Calculated properties

formula  symmetry  system  theory  cell length a [Å]  b-axis length [Å]  unit-cell edge length c [Å]  mean distance between the dopant and its 4 nearest neighbours [Å]  lattice volume change on a per-atom basis [%]
MgZn2Te3  P21  Sb substituting for Mg, 1 in 4  r2SCAN meta-GGA  6.332  6.209  9.838  3.069  1.504